At the HSE level, ScZnCuS3 (R3m) shows a computed bandgap of 1.96 eV.
At the HSE level, WMgSiN4 (I-4) shows a computed bandgap of 3.64 eV.
At the r²SCAN level, Rb6OSeF2 (R-3) shows a computed bandgap of 1.30 eV.
According to HSE, USrBa2O6 (I4/mmm) (treated as non-magnetic) has a computed bandgap of 4.22 eV.
According to HSE, TaCu2KS4 (Ama2) has a computed bandgap of 3.04 eV.
At the HSE level, AuZn4LiSi4F30 (P-1) shows a computed bandgap of 3.62 eV.
According to r2SCAN+U, LiGdMg2Mo6O16 (P3m1) has a computed bandgap of 2.16 eV.
At the r²SCAN level, Sn18Pb8NaHTe27 (Cm) (treated as non-magnetic) shows a computed bandgap of 0.58 eV.
According to r²SCAN, Li2MgZnP2 (I-42d) has a computed bandgap of 1.71 eV.
According to TASK, DyOF (F-43m) (remark: 4f levels left out) has a computed bandgap of 7.68 eV.
According to HSE, orthorhombic MgCsH3 has a computed bandgap of 4.00 eV.
According to HSE, Ag3TmCl6 (R-3) (remark: 4f levels left out) has a computed bandgap of 4.10 eV.
According to HSE, Ti6Al6Mg11O32 (R-3m) has a computed bandgap of 4.92 eV.
According to HSE, Al2LaN3 (Cmc2_1) has a computed bandgap of 2.77 eV.
According to HSE, PdCa2CsSbO6 (C2/c) has a computed bandgap of 3.52 eV.
According to HSE, benitoite-type BaSi4O9 has a computed bandgap of 6.19 eV.
According to HSE, GaRh3As2 (P2_1/m) has a computed bandgap of 0.00 eV.
At the B3LYP level, GaBi5Si6O21 (P1) shows a computed bandgap of 5.11 eV.
According to HSE, TiSi2O6 (Pbcn) has a computed bandgap of 5.20 eV.
At the r2SCAN+rVV10 level, double perovskite SnMgLa2O6 shows a computed bandgap of 4.85 eV.
At the HSE level, B5C2N5 (Pmma) shows a computed bandgap of 2.42 eV.
According to an optimally tuned hybrid with spin-orbit coupling, TiHfBa2O6 (Fm-3m) has a computed bandgap of 4.38 eV. Experiment gives BaHf0.5Ti0.5O3 (alloy, amorphous) an optical gap of 4.6 eV (film, spectroscopic ellipsometry).
At the HSE level, C4H4O4N4 (Pna21) shows a computed bandgap of 3.38 eV.
According to DD-r2SCANH with spin-orbit coupling, ZrOSe (P2_13) has a computed bandgap of 2.95 eV.
At the HSE level, NaMgSnPS (P63mc) shows a computed bandgap of 1.53 eV.
According to r²SCAN, Mg3PbCs4I12 (R-3m) has a computed bandgap of 2.82 eV.
According to HSE, RbNa11Rh6F36 (P3) has a computed bandgap of 2.34 eV.
According to HSE, anti-Ruddlesden-Popper Sr4P2O (I4/mmm) has a computed bandgap of 1.92 eV.
According to r2SCAN+rVV10, HgMg3Se3S (R3m) has a computed bandgap of 1.90 eV.
According to r²SCAN, W2TiKSi6N12 (P-62m) has a computed bandgap of 0.00 eV.
According to DD-RSH-CAM with spin-orbit coupling, Mg6Bi2O9 (P-3) has a computed bandgap of 5.10 eV.
According to HSE, AlTaO4 (Cmmm) has a computed bandgap of 3.49 eV.